First-principles data

Calculations on chalcopyrite MgSiN2 (under uniaxial strain of +2% in the [110] direction) with PET-OMAD-S+D3(BJ) (machine-learned potential) yield a lowest Γ-point phonon frequency excluding acoustic modes (imaginary reported as negative) of 279.6 cm⁻¹.